Simulation summary

Within r²SCAN, hexagonal BaAgBi (P-6m2) is found to have an electronic density of states near the Fermi level (within about 0.2 eV) of 0.047 states/eV per atom.